Calculated properties

Formula  System  Theory  Remark  Nuclear quadrupole coupling constant C_Q of ¹⁷O [MHz]
a-InGaZnO4 (cooling rate 270 K/ps)  O atom (bonded to 1 In, 1 Ga and 2 Zn; 3.85 Å from the defect) at interstitial H (charge -1; as H on metal; nearest metals Ga at 1.8 Å, Zn at 1.8 Å, Zn at 2.0 Å, Ga at 2.7 Å and In at 3.5 Å)  LAK on r2SCAN geometries  such values missed their lab check; a learned potential made the glass; usually not the lowest form at this charge  -1.75